Task: estimate the PBEsol result for Rb12IClBr10 (C2/m).
Answer: energy of mixing from Rb6ClBr5 and Rb6IBr5 in the C2/m structure -0.285 meV/atom